Calculated properties

Au3Pt(110) surface (Pmmm, orthorhombic), 11.6 Å thick layer by EAM (force field) -> surface formation energy 0.59 J/m^2
CaCuSb(11-20) surface (P63/mmc, hexagonal), 4.4 Å thick layer by MACE-MPA-0 (machine-learned potential) -> surface formation energy 0.80 J/m^2